monoclinic La<sub>4</sub>IrTe<sub>3</sub> (#13); r²SCAN+rVV10; states at the Fermi level per eV per atom of its element (La 5d): 0.80; states at the Fermi level per eV per atom of its element (La 4f): 0.065; states at the Fermi level per eV per atom of its element (Ir 5d): 0.11; states at the Fermi level per eV per atom of its element (Te 5s): 0.004; states at the Fermi level per eV per atom of its element (Te 5p): 0.067
tetragonal NbWMo<sub>14</sub> (#123); DFT (r2SCAN); states at the Fermi level per eV per atom of its element (Nb 4d): 0.34; states at the Fermi level per eV per atom of its element (W 5d): 0.32; states at the Fermi level per eV per atom of its element (Mo 4d): 0.40
AgIn6Sn3 (P21/m); DFT (r2SCAN); states at the Fermi level per eV per atom of its element (Ag 4d): 0.050; states at the Fermi level per eV per atom of its element (In 5s): 0.11; states at the Fermi level per eV per atom of its element (In 5p): 0.28; states at the Fermi level per eV per atom of its element (Sn 5s): 0.063; states at the Fermi level per eV per atom of its element (Sn 5p): 0.43
orthorhombic TaNbFe (#46); DFT (r2SCAN); states at the Fermi level per eV per atom of its element (Ta 5d): 0.72; states at the Fermi level per eV per atom of its element (Nb 4d): 0.78; states at the Fermi level per eV per atom of its element (Fe 3d): 0.58
orthorhombic LaZrS<sub>3</sub> (#63); DFT (r2SCAN); states at the Fermi level per eV per atom of its element (La 5d): 0.20; states at the Fermi level per eV per atom of its element (La 4f): 0.12; states at the Fermi level per eV per atom of its element (Zr 4d): 0.93; states at the Fermi level per eV per atom of its element (S 3p): 0.046
tetragonal GeBSe<sub>4</sub> (#88); r²SCAN+rVV10; states at the Fermi level per eV per atom of its element (Ge 4s): 0.002; states at the Fermi level per eV per atom of its element (Ge 4p): 0.011; states at the Fermi level per eV per atom of its element (B 2p): 0.006; states at the Fermi level per eV per atom of its element (Se 4p): 0.58
CoRh5Zn4 (P4/mmm); DFT (r2SCAN); states at the Fermi level per eV per atom of its element (Co 3d): 0.54; states at the Fermi level per eV per atom of its element (Rh 4d): 0.65; states at the Fermi level per eV per atom of its element (Zn 3d): 0.020
Hf3Mn4Si4 (Immm); DFT (r2SCAN); states at the Fermi level per eV per atom of its element (Hf 5d): 0.38; states at the Fermi level per eV per atom of its element (Mn 3d): 0.64; states at the Fermi level per eV per atom of its element (Si 3p): 0.099
monoclinic Pd<sub>4</sub>Pt<sub>3</sub>In (#12); DFT (r2SCAN); states at the Fermi level per eV per atom of its element (Pd 4d): 0.93; states at the Fermi level per eV per atom of its element (Pt 5d): 1.44; states at the Fermi level per eV per atom of its element (In 5s): 0.036; states at the Fermi level per eV per atom of its element (In 5p): 0.23
kappa-phase Zr<sub>9</sub>Mo<sub>4</sub>O<sub>3</sub>; DFT (r2SCAN); states at the Fermi level per eV per atom of its element (Zr 4d): 0.73; states at the Fermi level per eV per atom of its element (Mo 4d): 0.53; states at the Fermi level per eV per atom of its element (O 2p): 0.044
BaPd2InSi (P4/nmm); DFT (r2SCAN); states at the Fermi level per eV per atom of its element (Ba 5d): 0.67; states at the Fermi level per eV per atom of its element (Pd 4d): 0.28; states at the Fermi level per eV per atom of its element (In 5s): 0.047; states at the Fermi level per eV per atom of its element (In 5p): 0.95; states at the Fermi level per eV per atom of its element (Si 3p): 0.75
orthorhombic Sc<sub>2</sub>Pd<sub>2</sub>Zn (#71); DFT (r2SCAN); states at the Fermi level per eV per atom of its element (Sc 3d): 0.93; states at the Fermi level per eV per atom of its element (Pd 4d): 0.12; states at the Fermi level per eV per atom of its element (Zn 3d): 0.009